DFT results

Task: estimate the PBEsol result for a neutral vacant nitrogen site (site 2 of 2) in Hf5CN4 [No. 71] (30 atoms per supercell).
Answer: mean outward relaxation of the nearest neighbours around the defect 0.048 Å and largest displacement magnitude among host-lattice atoms 0.061 Å